When a Sn substitutional on C in Si₂CN₄ (#41) is calculated with r2SCAN meta-GGA, the Bader charge of the Sn atom (defect charge +2) is 1.98 e, the Bader charge of the Sn atom (defect charge 0) is 1.76 e, the Bader charge of the Sn atom (defect charge -1) is 1.36 e and the Bader charge of the Sn atom (defect charge -2) is 1.11 e.